Calculated properties

Crystal & Space group & Theory & Remark & E_f [eV per atom] & measured \\
\hline
KS & P63/mmc & PBEsol & - & -0.95 & K2S2 (P-62m): formation enthalpy = -432.2 kJ/mol (298 K) \\
TiPdAl & P63/mmc & LDA & doubtful: it includes the strain energy of another functional's geometry & -0.71 & - \\
Ti6NbV2Zn3 & Cmmm & r2SCAN & - & -0.09 & - \\
SrCaAlGa & F-43m & OFR2 & - & -0.26 & - \\
CuAu2AsTe4 & I-42m & optB88-vdW & doubtful: it includes the strain energy of another functional's geometry & 0.11 & - \\
BaMgAu2In2 & P-3m1 & PBEsol & - & -0.53 & - \\
Cd3ZnSe2Te2 & Amm2 & PBEsol & - & -0.46 & - \\
BaNi2Si & Pmmn & r2SCAN+rVV10 & - & -0.47 & - \\
Ag2CdSnS2Se2 & C2 & r2SCAN & - & -0.44 & - \\
SrGaB2S3O3 & P1 & rVV10 & doubtful: it includes the strain energy of another functional's geometry & -1.63 & - \\
Gd3Na2InS6 & C2/m & PBEsol & - & -1.71 & - \\
Pb2Zn2S3Te & R3m & HSE06 & - & -0.56 & - \\